thermal ALD of RuSi on Ru/Si-terminated CsCl-type RuSi(110) from RuH2(PF3)4, then Si2H6, doses: 10 Pa for 2 s then 100 Pa for 10 s, with 5 s purges; a mean-field microkinetic model on rev-vdW-DF2 (worse than guessing on published processes) (remark: this model missed its lab check; growth from the precursor alone may be false; no growth of RuSi; that may be false, as this functional puts deposition too far uphill); net number of Ru atoms deposited per unit area per cycle at 100 °C 0.0083 atoms/nm²; net number of Si atoms deposited per unit area per cycle at 100 °C 0.013 atoms/nm²
thermal ALD of Ru on Ru(0001) from Ru(CH2CHCHCH2)(PhEt), then O2, then NH3, doses: 10 Pa for 2 s then 100 Pa for 10 s then 100 Pa for 10 s, with 5 s purges, PhEt: ethylbenzene; a mean-field microkinetic model on rev-vdW-DF2 (worse than guessing on published processes) (remark: this model missed its lab check; the precursor already loosens a ligand as it lands; the model has no sink for the precursor's carbon, so any that stays limits growth; self-limited growth; may be a numerical spike); net number of Ru atoms deposited per unit area per cycle at 300 °C 2.1 atoms/nm²